Q: What does r²SCAN ΔSCF on r²SCAN+rVV10 geometries give for an N atom (in C10H26HfN3; bonded to H, C and Hf; accepting an H bond from O) of the adsorbed product of the step O-Hf(NEt2)3* → O-Hf(NHEt)(NEt2)2* + CH2=CH2 (earlier: Hf(NEt2)4 binds at O-H and loses NEt2 as HNEt2) on SiO$_{2}$(101) (α-cristobalite, single SiOH: 4.9 nm⁻²) (θ = 0.61 nm⁻²) (remark: its lab check passed, but had no case like this; the product may have lower forms)?
A: The N 1s XPS peak position on a binding-energy scale zeroed at the adsorbate-free surface's vacuum level and calibrated with one measured line is 403.08 eV.

Task: estimate the HSE06 ΔSCF on r²SCAN+rVV10 geometries result for an N atom (in F5H5HfN3W; bonded to W and Hf; accepting an H bond from N) of the adsorbed product of the step Hf-N-H* + WF6 → Hf-N-WF5* + HF (earlier: HfCl4 binds at N-H and loses Cl as HCl, then NH3 replaces the grafted group's Cl with NH2, releasing HCl (three times)) on β-Si$_{3}$N$_{4}$(0001) surface with 6.0 NH$_{2}$ and 6.0 NH groups per nm² (θ = 0.67 nm⁻²) (remark: its lab check passed, but had no case like this; the product may have lower forms).
Answer: N 1s XPS peak position on a binding-energy scale zeroed at the adsorbate-free surface's vacuum level and calibrated with one measured line 400.67 eV and N 1s CLS relative to the substrate component 0.24 eV

Task: estimate the PBEsol ΔSCF on r²SCAN+rVV10 geometries result for an N atom (bonded to O and Co) of gaseous tricarbonyl(nitrosyl)cobalt (Co(CO)3(NO)) (in the isolated-molecule limit).
Answer: E$_{B}$(N 1s) (E$_{vac}$ = 0, calibrated to one experimental line) 408.57 eV and nitrogen 1s core-electron binding energy shift (ΔCEBE) from N bonded to 3 H in gaseous NH$_{3}$ 3.05 eV

Task: estimate the HSE06 ΔSCF on r²SCAN+rVV10 geometries result for an N atom (in C4H12NSi; bonded to 2 C and Si, and to Hf of the surface) of reacted SiMe2(NMe2)2 (split into C4H12NSi (on Hf and O) and C2H6N (on Hf)) on bare m-HfO$_{2}$($\bar{1}$11) surface (θ = 0.76 nm⁻²) (remark: its lab check passed, but had no case like this; other products may be lower).
Answer: N 1s XPS peak position on a binding-energy scale zeroed at the adsorbate-free surface's vacuum level and calibrated with one measured line 404.69 eV

Q: What does r²SCAN ΔSCF on r²SCAN+rVV10 geometries give for a surface N atom (bonded to 3 Ti, and to Mo of the adsorbate; 0.1 Å above the adsorbate-free surface's top heavy atom) beside the adsorbed product of the step N-H* + MoO2Cl2 → N-MoO2Cl* + HCl on (111)-oriented TiN with one NH on every N site of the next growth layer (θ = 1.08 nm⁻²) (remark: its lab check passed, but had no case like this; an idealized termination; the product may have lower forms)?
A: The Fermi-referenced N 1s XPS binding energy calibrated to a single measured peak is 396.76 eV, the N 1s CLS relative to the substrate component is -0.46 eV, the N 1s XPS shift due to initial-state effects, measured from the substrate's own peak is -0.59 eV and the final-state contribution to the N 1s core-level shift relative to the substrate peak is 0.13 eV.

Task: estimate the r²SCAN ΔSCF result for an N atom (bonded to 1 Al at 1.99 Å and 5 Ta at 2.19 to 2.28 Å; in the electrode's outer plane) in a stack of amorphous Al2O3 between TaN(001) electrodes with 4.8 more O per nm² (remark: atoms' shifts narrowly missed their lab check; one small model of the interface; the stack has a lower, rebuilt form).
Answer: XPS binding energy of N 1s with respect to the Fermi level, calibrated to a single experimental line 397.67 eV and N 1s CLS vs. mean BE inside the electrode -0.48 eV

Task: estimate the r²SCAN ΔSCF on r²SCAN+rVV10 geometries result for an N atom (bonded to 2 C and Si, and to Ga of the surface; one of 2 alike) of intact adsorbed SiH(NMe2)3 on pristine surface of amorphous InGaZnO$_{4}$ (θ = 0.86 nm⁻²) (remark: its lab check passed, but had no case like this; one small patch, and a learned potential made the glass; at best metastable, as a reacted form is lower; a bond of the surface opens).
Answer: N 1s XPS peak position on a binding-energy scale zeroed at the adsorbate-free surface's vacuum level and calibrated with one measured line 405.04 eV

Task: estimate the r²SCAN ΔSCF on r²SCAN+rVV10 geometries result for a surface N atom (bonded to 3 Al, and to Hf of the adsorbate; level with the adsorbate-free surface's top heavy atom; one of 2 alike) beside intact adsorbed HfCl4 on pristine AlN(10$\bar{1}$0) (θ = 1.08 nm⁻²) (remark: its lab check passed, but had no case like this).
Answer: N 1s XPS peak position on a binding-energy scale zeroed at the adsorbate-free surface's vacuum level and calibrated with one measured line 401.41 eV, N 1s CLS relative to the substrate component 0.30 eV, N 1s XPS shift due to initial-state effects, measured from the substrate's own peak 0.42 eV and final-state contribution to the N 1s core-level shift relative to the substrate peak -0.12 eV

Q: What does r²SCAN ΔSCF on r²SCAN+rVV10 geometries give for an N atom (bonded to 3 C and Ni; one of 2 alike) of gaseous bis(1-dimethylamino-2-methyl-2-propoxo)nickel (Ni(dmamp)2) (in the isolated-molecule limit) (remark: its lab check passed, but lacked some of these elements)?
A: The E$_{B}$(N 1s) (E$_{vac}$ = 0, calibrated to one experimental line) is 405.39 eV, the nitrogen 1s core-electron binding energy shift (ΔCEBE) from N bonded to 3 H in gaseous NH$_{3}$ is -0.13 eV, the ΔBE_initial(N 1s) vs. N bonded to 3 H in NH$_{3}$(g) is 1.95 eV and the core-hole screening part of the N 1s CLS relative to N coordinated to 3 H in an isolated NH$_{3}$ molecule is -2.08 eV.

Q: What does r²SCAN ΔSCF on r²SCAN+rVV10 geometries give for an N atom (in C4H13N2OTi; bonded to 2 C and Ti; one of 2 alike) of the adsorbed product of the step O-Ti(NMe2)3* + H2O → O-Ti(NMe2)2(OH)* + HNMe2 (earlier: Ti(NMe2)4 binds at O-H and loses NMe2 as HNMe2) on TiO$_{2}$(001) (anatase, hydroxylated, terminal OH at 4.7 nm⁻²) (θ = 0.78 nm⁻²) (remark: its lab check passed, but had no case like this; the real surface's full reconstruction is left out; the product may have lower forms)?
A: The N 1s XPS peak position on a binding-energy scale zeroed at the adsorbate-free surface's vacuum level and calibrated with one measured line is 402.86 eV.

Task: estimate the PBEsol ΔSCF on r²SCAN+rVV10 geometries result for an N atom (bonded to 3 Si, and to Mo of the surface) of intact adsorbed trisilylamine on bare Mo(110) (coverage 0.89 per nm²) (remark: its lab check passed, but had no case like this; partly dissociated, with a bond stretched by over 18%; at best metastable, as a reacted form is lower).
Answer: Fermi-referenced N 1s XPS binding energy calibrated to a single measured peak 397.58 eV

Q: What does HSE06 ΔSCF on r²SCAN+rVV10 geometries give for an N atom (in C7H12NOZr; bonded to 2 C and Zr, and to Zr of the surface) of the adsorbed product of the step O-Zr(C5H5)(NMe2)2* + H2O → O-Zr(C5H5)(NMe2)(OH)* + HNMe2 (earlier: ZrCp(NMe2)3 binds at O-H and loses NMe2 as HNMe2) on hydroxylated monoclinic ZrO$_{2}$($\bar{1}$11) surface (4.5 bridging OH/nm²) (θ = 0.75 nm⁻²) (remark: its lab check passed, but had no case like this; the product may have lower forms)?
A: The N 1s XPS peak position on a binding-energy scale zeroed at the adsorbate-free surface's vacuum level and calibrated with one measured line is 402.74 eV.

Q: What does RPBE ΔSCF on r²SCAN+rVV10 geometries give for an N atom (bonded to 2 C and Si) of intact adsorbed SiH(NMe2)3 on bare RuAl(110) (coverage 1.00 per nm²) (remark: its lab check passed, but had no case like this; at best metastable, as a reacted form is lower; the hole is probably overscreened in this small cell; a charge-transfer final state, so the main line may lie higher)?
A: The Fermi-referenced N 1s XPS binding energy calibrated to a single measured peak is 399.65 eV.

Task: estimate the PBEsol ΔSCF on r²SCAN+rVV10 geometries result for an N atom (in C9H24HfN3; bonded to 2 C and Hf; one of 3 alike) of the adsorbed product of the step O-H* + Hf(NEtMe)4 → O-Hf(NEtMe)3* + HNEtMe on OH- and H-passivated Si(100)-2×1 (one of each per dimer, OH lining one side of the row and H the other) (θ = 0.85 nm⁻²) (remark: its lab check passed, but had no case like this; the product may have lower forms).
Answer: N 1s XPS peak position on a binding-energy scale zeroed at the adsorbate-free surface's vacuum level and calibrated with one measured line 402.59 eV

Task: estimate the PBEsol ΔSCF on r²SCAN+rVV10 geometries result for an N atom (in C12H29N3Ta; bonded to 2 C and Ta, and to Ti of the surface) of reacted Ta(NtBu)(NEt2)3 (split into C12H29N3Ta (on Si and Ti) and C4H10N (on Si and Ti)) on bare C54-TiSi2(001) (coverage 0.64 per nm²) (remark: its lab check passed, but had no case like this; the thin slab distorts; the surface is metastable, as it has a lower form; other products may be lower).
Answer: Fermi-referenced N 1s XPS binding energy calibrated to a single measured peak 398.61 eV

Q: What does PBEsol ΔSCF on r²SCAN+rVV10 geometries give for an N atom (bonded to N) of intact adsorbed N2 on pristine Ir(111) (θ = 0.98 nm⁻²)?
A: The Fermi-referenced N 1s XPS binding energy calibrated to a single measured peak is 398.92 eV.

Q: What does r²SCAN ΔSCF on r²SCAN+rVV10 geometries give for an N atom (bonded to H, N and C) of intact adsorbed benzotriazole on pristine NiAl(110) (θ = 1.08 nm⁻²) (remark: its lab check passed, but had no case like this)?
A: The Fermi-referenced N 1s XPS binding energy calibrated to a single measured peak is 401.07 eV.

Task: estimate the PBEsol ΔSCF on r²SCAN+rVV10 geometries result for an N atom (bonded to O, and to 3 Ru of the surface) of intact adsorbed NO on Ru(0001), with a full layer of H in fcc hollows (coverage 0.99 per nm²) (remark: a bond of the surface opens).
Answer: Fermi-referenced N 1s XPS binding energy calibrated to a single measured peak 400.16 eV